DFT results

Q: What does DFT-r2SCAN give for Al substituting for Co at the Σ3 (112)[1-10] symmetric tilt grain boundary in fluorite CoSi2 (0.96 solute atoms per nm²) (remark: not checked against measurements)?
A: The segregation energy from the same sort of site in bulk CoSi2 (negative if bound) (most stable site) is -0.59 eV.